DFT results

aqueous cleavage of the Ge-O bond of Ge(GeH3)3-OH (a cluster model of germanium) by HF2⁻, extra explicit waters: 3, etchant: 1 M, mechanism: associative by LC-ωPBE-D3(BJ)/SMD//B3LYP-D4 (remark: this method missed its lab check) → relative Gibbs energy of the pre-reactive complex (25 °C, separated reactants as zero) 20.9 kJ/mol, free energy of TS1 with respect to the isolated reactants at 25 °C (Ge–F formation with 2 H transfers) 52.5 kJ/mol, relative free energy ΔG of the adduct IM1 at 25 °C (separated reactants taken as zero) 30.6 kJ/mol, Gibbs free energy of the second transition state (H transfer) relative to the separated reactants at 25 °C 44.1 kJ/mol, G(INT2, adduct) − G(separated reactants) at 25 °C 43.7 kJ/mol, free energy of TS3 with respect to the isolated reactants at 25 °C for Ge–O bond cleavage with 2 hydrogen transfers 56.7 kJ/mol
the reaction H2* → 2 H* on Ir(111) precovered with 23.3 B per nm², 1.03 nm² cell by RPBE//rev-vdW-DF2 (remark: not checked against measurements; the search may have missed a lower arrangement of the layer) → ΔE of reaction with adsorbates at infinite separation -1.35 eV
amorphous TiO2 surface bearing 4.1 OH groups per nm², full inhibitor layer of acetic acid (bound by AcOH + OH* → C2H3O2* + H2O), 1.46 nm² supercell, coverage of 4.1 molecules/nm² by r²SCAN+rVV10 (remark: one patch of a glass that a learned potential made) → mean O-Ti bond length to the surface 2.13 angstrom, mean C-Ti bond length to the surface 2.53 angstrom, average Bader partial charge of the largest surface-bound fragment of a molecule -0.65 e, supercell dipole moment change from the uninhibited surface, positive when the positive end points to the vacuum 0.80 e Å
beta-Si3N4 (P6_3/m), Pt replacing Si (Pt_Si), total spin moment of 1 μB in the +1 charge state and 0 μB in the 0 charge state by HSE → (+/0) thermodynamic transition level above the valence band edge 0.83 eV, (+/0) thermodynamic transition level below the conduction band edge 4.94 eV
Si-Si bond cleavage in SiF3-SiH3 (a cluster model of silicon) by HF in aqueous solution, extra explicit waters: 3, etchant: 1 M, mechanism: associative by LC-ωPBE-D3(BJ)/SMD//B3LYP-D4 (remark: this method missed its lab check; the change with temperature is unreliable; a lower path may exist) → log10 of the Eyring rate constant per bond (s⁻¹) at 80 °C and 1 M etchant -6.3
amorphous In-Ga-Zn-O (In:Ga:Zn = 3:1:2), O atom (bonded to 2 In and 2 Zn; 3.98 Å from the defect) at an O vacancy holding one H (charge +1; as H on metal; the missing O was bonded to 3 In; nearest metals In at 2.0 Å, In at 2.3 Å, In at 2.5 Å, Zn at 3.6 Å and In at 3.7 Å) by r²SCAN (remark: such values missed their lab check; a learned potential made the glass) → ¹⁷O quadrupolar coupling constant C_Q -2.76 MHz, quadrupole asymmetry parameter η 0.28
InGaZnO4 (amorphous, low density, 5.24 g/cm³), Zn atom (bonded to 4 O; 3.60 Å from the defect) at an O vacancy holding two H (charge 0; as two H on metals; the missing O was bonded to 1 In, 1 Ga and 1 Zn; nearest metals Ga at 1.7 Å, Zn at 1.8 Å, In at 2.7 Å, Zn at 2.8 Å and In at 3.5 Å) by r²SCAN (remark: not checked against measurements; a learned potential made the glass; with the core hole its sign may differ) → initial-state chemical shift of the Zn 1s binding energy from its mean in the defect-free film -0.08 eV, initial-state chemical shift of the Zn 1s XPS binding energy from the same atom's defect-free value -0.01 eV
amorphous In-Ga-Zn-O (In:Ga:Zn = 4:1:1), O atom (bonded to 1 In, 1 Ga and 2 Zn; to 1 In, 1 Ga and 1 Zn without the defect; 3.55 Å from the defect) at an O vacancy holding one H (charge -1; as H on metal; the missing O was bonded to 2 In and 1 Ga; nearest metals In at 1.7 Å, In at 1.8 Å, In at 2.1 Å, In at 3.0 Å and In at 3.6 Å) by r²SCAN (remark: not checked against measurements; a learned potential made the glass; it may ionize in a larger cell; metals trap two of the electrons, and in HSE06 such forms are almost never as stable as charge +1; without the cell's charged background, about 0.2 eV higher per unit of positive charge; with the core hole its sign may differ) → initial-state chemical shift of the O 1s binding energy from its mean in the defect-free film 0.19 eV, initial-state chemical shift of the O 1s XPS binding energy from the same atom's defect-free value -0.10 eV
bare RuAl (110) substrate, Cl atom (bonded to Sn, and to Ru of the surface; Cl-Sn 2.78 Å, Cl-surface Ru 2.40 Å) of intact adsorbed SnCl4, adsorbate coverage of 1.00 per nm² by r²SCAN on r²SCAN+rVV10 geometries (remark: partly dissociated, with a bond stretched by over 18%; at best metastable, as a reacted form is lower) → ground-state q_Bader(Cl) -0.57 e, Bader charge on core-ionised Cl, counting the hole's positive charge -0.03 e, number of electrons gained by the adsorbate on core-hole formation from Bader analysis, which overestimates the charge transfer 0.61
gaseous IrFCl3, name: trichlorofluoroiridium by B2GP-PLYP-D3(BJ)//ωB97X-D3(BJ) (remark: not checked against measurements; includes a large, rough spin-orbit shift) → vertical IP 10.95 eV
gaseous Hf(NMe2)3(OEt), name: tris(dimethylamido)(ethoxo)hafnium by ωB97M-V//ωB97X-D3(BJ) → cation relaxation energy (E_relaxed − E_neutral geometry) -0.74 eV
gaseous Pt(OAc)⁺, singlet, cation of: (acetato)platinum by ωB97X-D3(BJ) → ZPE correction 1.400 eV, lowest harmonic vibrational wavenumber 66 cm^-1, highest harmonic vibrational frequency 3194 cm^-1